Calculated properties

## ordered Mg<sub>0.8</sub>Zn<sub>0.2</sub>O in I4/m
G0W0 with the Bethe-Salpeter equation (from r2SCAN) results
energy of the lowest direct exciton by G0W0 and the Bethe-Salpeter equation: 6.55 eV
theoretical binding energy of the exciton that the optical gap counts: 0.41 eV

## PdCuSe<sub>2</sub> in Pmna
r2SCAN+rVV10 results
magnetic moment: 0.0 μB/atom

## Sb<sub>2</sub>SiTe<sub>4</sub> in R-3m, Cu interstitial (Cu<sub>i</sub>)
a hydrogen-like model (on r2SCAN+rVV10's band mass) results
remark: a hydrogen-like estimate
defect's donor level, below the conduction-band bottom: 0.00 eV
defect's deepest level, from the nearer band edge: 0.00 eV

## NiGe<sub>8</sub>As<sub>7</sub>Te<sub>20</sub> in Cm
r2SCAN+rVV10 results
formation energy: 0.0 eV/atom

## SnSbSe<sub>2</sub>Cl in Pnma
DFT-HSE06 results
theoretical band gap: 1.5 eV

## FeBa<sub>3</sub>N<sub>3</sub> in P6<sub>3</sub>/m
DFT-r2SCAN results
theoretical least direct gap: 0.34 eV

## Ga<sub>2</sub>BaAs<sub>2</sub> in P2<sub>1</sub>/c, neutral vacancy on the Ga sublattice (VGa), Ga-rich
DFT-r2SCAN results
formation energy: 2.4 eV

## NiZr<sub>2</sub>Sc in Cmcm
DFT-r2SCAN results
bulk modulus: 89 GPa

## Rh<sub>2</sub>PdSe<sub>4</sub> in Fd-3m
DFT-r2SCAN results
volume: 20 Å³/atom

## (10-11) Ga<sub>2</sub>CaP<sub>2</sub> surface in P6<sub>3</sub>/mmc
r2SCAN+rVV10 results
remark: may be polar
surface energy: 1.1 J/m2

## (2 2 1) Al<sub>2</sub>Ta<sub>3</sub>N surface in P4<sub>1</sub>32
DFT-r2SCAN results
remark: on the TaAlN side of (221), with the saddle 0.95 eV below the gas
barrier to splitting gaseous H2O in r2SCAN: 0.00 eV

## HfLi<sub>2</sub>Cs<sub>2</sub>Se<sub>4</sub> in C222
r2SCAN+rVV10 results
density: 4.60 g/cm³
energy above competing phases: 16 meV/atom
cohesive energy: 4.02 eV/atom

## Mg4HgS5 in R3m
DFT-r2SCAN results
density: 3.27 g/cm³
energy above competing phases: 36 meV/atom
cohesive energy: 3.55 eV/atom

## Ag<sub>2</sub>GeS<sub>3</sub> in Cmc2<sub>1</sub>
a search for surface states (r2SCAN+rVV10) results
theoretical reach of empty surface states into the gap: 0.00 eV
theoretical reach of filled surface states into the gap: 0.00 eV
theoretical part of the gap that surface states fill: 0.00 eV

## InScS<sub>3</sub> in P2<sub>1</sub>/m
r2SCAN+rVV10 results
barrier to sliding: 1.54 meV/Å²
barrier to sliding, at the harder gap if there are two: 1.54 meV/Å²

## orthorhombic BeSiN<sub>2</sub> in Pna2<sub>1</sub>
DFT-HSE06 results
theoretical band gap: 6.5 eV